Tetrakis(dimethylamido)hafnium adsorbed on a full inhibitor layer of pinacolborane (bound by HBpin + H* → BC6H12O2* + H2; 3.3 per nm²) on a-HfO₂ (6.7 OH/nm²) (1.19 nm² periodic slab model) was studied in HSE06-D3(BJ)//r2SCAN+rVV10 (remark: not checked against measurements; one patch of a glass that a learned potential made), where its molecular adsorption energy, E(surface + molecule) − E(surface) − E(molecule) equals -0.68 eV.
Within transition-state theory on rev-vdW-DF2//r2SCAN+rVV10, the reaction O-H* + Ru(EtCp)2 → O-Ru(EtCp)* + EtCpH (Ru(EtCp)2 = bis(ethylcyclopentadienyl)ruthenium) at a full inhibitor layer of phenylphosphonic acid (bound by PhPO3H2 + OH* → PC6H6O3* + H2O; 3.4 per nm²), less one molecule per cell, on amorphous SiO2 with 4.1 OH per nm² (1.45 nm² cell, gas at 10 Pa) (remark: not checked against measurements; from a constrained structure, not a true saddle; one patch of a glass that a learned potential made; the separated products may be too high; the slab has a lower form; with estimated vibrations) is found to have a log₁₀ of the net reaction rate per surface site (s⁻¹) at 150 °C, side reactions ignored of -26.1, a log₁₀ of the net reaction rate per surface site (s⁻¹) at 250 °C, side reactions ignored of -21.8 and a log₁₀ of the net reaction rate per surface site (s⁻¹) at 350 °C, side reactions ignored of -18.8.